Calculations on the gas-phase dissociative electron attachment e⁻ + SiEtF2 → SiEtF⁻ + F with B2GP-PLYP-D3(BJ)//ωB97X-D3(BJ) (remark: not checked against measurements) yield a thermodynamic threshold energy at 0 K of 4.81 eV. With CCSD(T)//ωB97X-D3(BJ), we obtain for the gas-phase ion-pair formation e⁻ + AlH(OMe) → Al(OMe)⁺ + H⁻ + e⁻ (remark: not checked against measurements) a thermodynamic threshold energy at 0 K of 9.43 eV. Calculations on the gas-phase dissociative electron attachment e⁻ + SiEt(OMe) → SiEt + OCH3⁻ with ωB97M-V//ωB97X-D3(BJ) (remark: not checked against measurements) yield a thermodynamic threshold energy at 0 K of 3.25 eV. Calculations on the reaction Sn(NH$_{2}$)(g) + e⁻ → Sn⁺(g) + NH$_{2}$⁻(g) + e⁻ with B2GP-PLYP-D3(BJ)//ωB97X-D3(BJ) (remark: not checked against measurements) yield a thermodynamic threshold energy at 0 K of 9.44 eV. With ωB97M-V//ωB97X-D3(BJ), we obtain for the gas-phase dissociative electron attachment e⁻ + PhCOOH → Ph + HOCO⁻ (parent molecule: benzoic acid) (remark: not checked against measurements) a thermodynamic threshold energy at 0 K of 3.15 eV. Calculations on the gas-phase DI channel e⁻ + InCl$_{3}$(OH$_{2}$) → 2e⁻ + InCl$_{2}$(OH$_{2}$)⁺ + Cl with CCSD(T)//ωB97X-D3(BJ) (remark: not checked against measurements) yield a thermodynamic threshold energy at 0 K of 11.11 eV. Calculations on the gas-phase electron-impact dissociative ionization InCl$_{2}$Br + e⁻ → Cl⁺ + InClBr + 2e⁻ with B2GP-PLYP-D3(BJ)//ωB97X-D3(BJ) (remark: not checked against measurements) yield a thermodynamic threshold energy at 0 K of 16.46 eV. Calculations on gas-phase negative ion formation via e⁻ + FeS$_{2}$ → FeS⁻ + S with r2SCAN-D4//ωB97X-D3(BJ) (remark: not checked against measurements; a ground state's spin is unsure) yield a thermodynamic threshold energy at 0 K of 1.27 eV. Calculations on the gas-phase dissociative ionization e⁻ + SnCl3(OiPr) → SnCl2(OiPr) + Cl⁺ + 2 e⁻ with r2SCAN-D4//ωB97X-D3(BJ) (remark: not checked against measurements) yield a thermodynamic threshold energy at 0 K of 16.51 eV. With PBE0-D3(BJ)//ωB97X-D3(BJ), we obtain for the gas-phase ion-pair formation e⁻ + Ge(tBu)Cl3 → Ge(tBu)Cl2⁺ + Cl⁻ + e⁻ (remark: not checked against measurements) a thermodynamic threshold energy at 0 K of 7.76 eV. With PBE0-D3(BJ)//ωB97X-D3(BJ), we obtain for the reaction SnF$_{4}$(CO)(g) + e⁻ → SnF$_{3}$(CO)(g) + F⁻(g) (remark: not checked against measurements) a thermodynamic threshold energy at 0 K of 1.28 eV. Calculations on the electron-induced cleavage of a free RuI(CO)$_{3}$ molecule into neutral RuI(CO)$_{2}$, the CO⁺ fragment ion and 2 outgoing electrons with PBE0-D3(BJ)//ωB97X-D3(BJ) (remark: not checked against measurements) yield a thermodynamic threshold energy at 0 K of 15.41 eV. With CCSD(T)//ωB97X-D3(BJ), we obtain for the gas-phase dissociative ionization e⁻ + 1-C6H12 → nPr⁺ (rearranged) + allyl + 2 e⁻ (parent molecule: 1-hexene, allyl: allyl radical) a thermodynamic threshold energy at 0 K of 10.45 eV. Calculations on the gas-phase dissociative ionization e⁻ + InHFCl → InHF + Cl⁺ + 2 e⁻ with r2SCAN-D4//ωB97X-D3(BJ) (remark: not checked against measurements) yield a thermodynamic threshold energy at 0 K of 16.87 eV. Calculations on the gas-phase dissociative electron attachment e⁻ + CH2=CMeCOOMe → CH3OC(O)CCH2 + CH3⁻ (parent molecule: methyl methacrylate) with r2SCAN-D4//ωB97X-D3(BJ) (remark: not checked against measurements) yield a thermodynamic threshold energy at 0 K of 4.08 eV. With ωB97M-V//ωB97X-D3(BJ), we obtain for the gas-phase dissociative ionization e⁻ + BH3(py) → BH2(py)⁺ + H + 2 e⁻ (py: pyridine) (remark: not checked against measurements) a thermodynamic threshold energy at 0 K of 8.99 eV. Calculations on the gas-phase dissociative ionization e⁻ + As(vinyl)2 → As(vinyl) + C2H3⁺ + 2 e⁻ with B2GP-PLYP-D3(BJ)//ωB97X-D3(BJ) (remark: not checked against measurements) yield a thermodynamic threshold energy at 0 K of 11.63 eV. With CCSD(T)//ωB97X-D3(BJ), we obtain for the gas-phase dissociative ionization e⁻ + SnMe2Br2 → SnMeBr2⁺ + CH3 + 2 e⁻ (remark: not checked against measurements) a thermodynamic threshold energy at 0 K of 10.46 eV. With B2GP-PLYP-D3(BJ)//ωB97X-D3(BJ), we obtain for the gas-phase dissociative ionization e⁻ + AlCl(NMe2)2 → Al(NMe2)2⁺ + Cl + 2 e⁻ (remark: not checked against measurements) a thermodynamic threshold energy at 0 K of 11.42 eV. With CCSD(T)//ωB97X-D3(BJ), we obtain for the gas-phase dissociative ionization e⁻ + BMeI → BI + CH3⁺ + 2 e⁻ (remark: not checked against measurements) a thermodynamic threshold energy at 0 K of 12.65 eV. Calculations on the gas-phase electron-impact dissociative ionization VO(OH) + e⁻ → O⁺ + V(OH) + 2e⁻ with B2GP-PLYP-D3(BJ)//ωB97X-D3(BJ) (remark: not checked against measurements) yield a thermodynamic threshold energy at 0 K of 20.30 eV. With PBE0-D3(BJ)//ωB97X-D3(BJ), we obtain for the gas-phase DI channel e⁻ + GeCl$_{3}$Br → 2e⁻ + GeCl$_{3}$⁺ + Br (remark: not checked against measurements) a thermodynamic threshold energy at 0 K of 11.68 eV. With B2GP-PLYP-D3(BJ)//ωB97X-D3(BJ), we obtain for the gas-phase dissociative ionization e⁻ + GeH(NH2) → Ge(NH2)⁺ + H + 2 e⁻ (remark: not checked against measurements) a thermodynamic threshold energy at 0 K of 9.66 eV. With r2SCAN-D4//ωB97X-D3(BJ), we obtain for the ionizing electron–Ru(O$_{2}$CH) collision yielding neutral Ru, a rearranged O$_{2}$CH cation and 2 free electrons in the gas phase (remark: not checked against measurements; an atom's spin-orbit lowering may be too small) a thermodynamic threshold energy at 0 K of 11.29 eV.